Computed values

formula & symmetry & theory & reflectance at a wavelength of 450 nm [%] & reflectance at a wavelength of 550 nm [%] & reflectance at a wavelength of 633 nm [%] & reflectance at a wavelength of 650 nm [%] \\
\hline
monoclinic Pd$_{8}$Bi$_{2}$Se & No. 12 & r²SCAN & 52 & 57 & 57 & 57 \\